Simulation summary

DFT-PBE run on Ge2 Ni1 Pt1 (Pmc21), uniaxial strain ε = -1% along [001] finished: density of states within about 0.2 eV of the Fermi level = 0.309 states/eV per atom, energy relative to the unstrained cell = 0.657 meV/atom, uniaxial stress, positive in tension = -1.380 GPa
DFT-PBEsol run on CoCrS2I2, sheet, on the lattice of CoCrS2Br2 finished: density of states within about 0.2 eV of the Fermi level = 0.369 states/eV per atom, spin polarisation near the Fermi level = 18.84 %, largest spin moment on one atom = 2.575 μB
DFT-PBE run on Mo1 Se4 Ta1, 2D sheet, uniaxially strained in-plane by -3%, normal to a shortest lattice vector finished: density of states within about 0.2 eV of the Fermi level = 0.626 states/eV per atom, energy relative to the unstrained cell = 9.201 meV/atom, uniaxial stress, positive in tension = -2.873 N/m
LDA (VWN) run on Pt1 Se4 Ta1 (P2/m) finished: density of states within about 0.2 eV of the Fermi level = 0.553 states/eV per atom
DFT-PBEsol run on Cu1 Hg1 Mg1 (Imma) finished: density of states within about 0.2 eV of the Fermi level = 0.308 states/eV per atom
WC run on C15 ZrZn2 (Fd-3m), at 2 GPa finished: density of states within about 0.2 eV of the Fermi level = 1.273 states/eV per atom
r²SCAN+rVV10 run on 1T-hafnium(IV) telluride (P-3m1) finished: density of states within about 0.2 eV of the Fermi level = 0.161 states/eV per atom, mean Fermi velocity = 3.637 10⁵ m/s
DFT-r2SCAN run on Au1 Cd1 Li1 Sn1 (F-43m) finished: density of states within about 0.2 eV of the Fermi level = 0.227 states/eV per atom
DFT-PBE run on Cr3 Ge1 (Pm-3n), uniaxial strain ε = -2% along [110] finished: density of states within about 0.2 eV of the Fermi level = 0.777 states/eV per atom, energy relative to the unstrained cell = 5.093 meV/atom, uniaxial stress, positive in tension = -6.854 GPa
DFT-PBEsol run on Co1 Rh1 (R-3m) finished: density of states within about 0.2 eV of the Fermi level = 1.290 states/eV per atom, mean Fermi velocity = 3.456 10⁵ m/s, spin polarisation near the Fermi level = -13.79 %, largest spin moment on one atom = 1.670 μB
GFN1-xTB (tight binding) run on titanium(IV) selenide (P42/nmc), in the unit cell of ZrSe2 (remark: doubtful) finished: density of states within about 0.2 eV of the Fermi level = 1.942 states/eV per atom
PBE+D3(BJ) run on Sn1 Te4 Zr1 (P2/m), +3% strain along the [001] axis, no transverse cell relaxation finished: density of states within about 0.2 eV of the Fermi level = 0.471 states/eV per atom, energy relative to the unstrained cell = 5.183 meV/atom, uniaxial stress, positive in tension = 1.825 GPa
r²SCAN+rVV10 run on S3 Te1 V1 W1 (P3m1) finished: density of states within about 0.2 eV of the Fermi level = 0.267 states/eV per atom, spin polarisation near the Fermi level = -63.42 %, largest spin moment on one atom = 0.932 μB
DFT-r2SCAN run on Cd1 S4 Sn3 (P4mm), P = 6 GPa finished: density of states within about 0.2 eV of the Fermi level = 0.209 states/eV per atom
DFT-PBEsol run on Cu3 S2 Se1 (P3m1), P = 3 GPa finished: density of states within about 0.2 eV of the Fermi level = 0.765 states/eV per atom, shear modulus (Hill average) = 11.35 GPa, Young's modulus (Hill average) = 32.85 GPa, elastic constant C11 = 125.3 GPa, elastic constant C12 = 100.0 GPa, elastic constant C13 = 89.56 GPa
optB88-vdW run on Cd2 Pt1 Zn1 (P4/mmm), uniaxial strain ε = +1% along [001] finished: density of states within about 0.2 eV of the Fermi level = 0.371 states/eV per atom, mean Fermi velocity = 9.394 10⁵ m/s, uniaxial stress, positive in tension = 0.815 GPa
DFT-PBE run on B2 C6 Cs1 (Amm2), uniaxial strain ε = -0.8% along [010] (remark: doubtful: the k-mesh, or the interpolation on it, may be too coarse) finished: density of states within about 0.2 eV of the Fermi level = 0.223 states/eV per atom
DFT-PBEsol run on NbSSe, sheet finished: density of states within about 0.2 eV of the Fermi level = 0.888 states/eV per atom
PW91 run on Co2NiCu (I4/mmm) finished: density of states within about 0.2 eV of the Fermi level = 1.124 states/eV per atom, mean Fermi velocity = 2.705 10⁵ m/s, spin polarisation near the Fermi level = -71.43 %, largest spin moment on one atom = 1.666 μB
PBE+SOC run on HfMoC2 (P4/mmm) finished: density of states within about 0.2 eV of the Fermi level = 0.402 states/eV per atom, mean Fermi velocity = 6.513 10⁵ m/s
DFT-PBE run on RbCuMnN2 (P-4m2) finished: density of states within about 0.2 eV of the Fermi level = 0.397 states/eV per atom, spin polarisation near the Fermi level = 90.70 %, largest spin moment on one atom = 2.656 μB
rSCAN run on Co1 Fe1 (Pm-3m), uniaxial strain ε = +2% along [111] finished: density of states within about 0.2 eV of the Fermi level = 0.372 states/eV per atom, mean Fermi velocity = 5.601 10⁵ m/s, spin polarisation near the Fermi level = -25.98 %, largest spin moment on one atom = 3.049 μB, energy relative to the unstrained cell = 4.544 meV/atom, uniaxial stress, positive in tension = 6.586 GPa [measured: unstrained Co1 Fe1 (CuZn type, Pm-3m): ordered moment 3 μB (for Fe, ordered state)]
r²SCAN+SOC run on Ga2 Ge2 Te5 (P-3m1) finished: density of states within about 0.2 eV of the Fermi level = 0.380 states/eV per atom
DFT (LDA) run on Al3 Co1 (Pm-3m), uniaxial strain ε = -2.4% along [111] finished: density of states within about 0.2 eV of the Fermi level = 0.379 states/eV per atom, energy relative to the unstrained cell = 5.011 meV/atom, uniaxial stress, positive in tension = -5.383 GPa
DFT-PBEsol run on Hf1 Mo4 Nb1 W2 (P4/mmm) finished: density of states within about 0.2 eV of the Fermi level = 0.573 states/eV per atom
DFT-PBEsol run on AuAg2Sn (Amm2) finished: density of states within about 0.2 eV of the Fermi level = 0.286 states/eV per atom
DFT-PBE run on Cl1 Cu1 Mg1 P1 (P4/mmm) finished: density of states within about 0.2 eV of the Fermi level = 0.683 states/eV per atom
DFT-PBE run on Ba2 S6 Ti1 V1 (P-3m1) (remark: doubtful) finished: density of states within about 0.2 eV of the Fermi level = 0.324 states/eV per atom
PW91 run on O6 Pb1 Ru2 Sr1 (Imm2), in the unit cell of BaSrRu2O6 finished: density of states within about 0.2 eV of the Fermi level = 0.470 states/eV per atom, spin polarisation near the Fermi level = -33.32 %, largest spin moment on one atom = 1.226 μB
DFT-PBEsol run on SnBeSe2 (R-3m) finished: density of states within about 0.2 eV of the Fermi level = 0.197 states/eV per atom, mean Fermi velocity = 5.404 10⁵ m/s
DFT-PBEsol run on Sn2SSe (P3m1), on the lattice of Pb2SSe finished: density of states within about 0.2 eV of the Fermi level = 0.094 states/eV per atom
RPBE run on dimolybdenum nitride (R-3m), [0001]–[1-100] shear strain: +3.38% finished: density of states within about 0.2 eV of the Fermi level = 0.563 states/eV per atom, mean Fermi velocity = 4.100 10⁵ m/s